crystal & symmetry & case & method & remark & result \\
\hline
BiSeO & I4/mmm, tetragonal & - & r²SCAN & doubtful: two programs disagree under PBEsol & hole effective mass m$_h$* harmonically averaged over directions 0.629 m0 \\
Ca$_3$BAsO$_3$ & P6$_3$/mmc, hexagonal & - & r²SCAN & - & effective mass of electrons 0.29 m0 \\
Mg$_2$CdZnO$_4$ (magnesium cadmium zinc oxide) & Cm, monoclinic & +1% (001) biaxial strain, out-of-plane dimension fixed & HSE & - & calculated E$_{gap}$ 2.92 eV \\
AlBN$_2$ & Cm, monoclinic & biaxially strained by +1% in the (100) plane & MN15 & - & calculated E$_{gap}$ 5.65 eV \\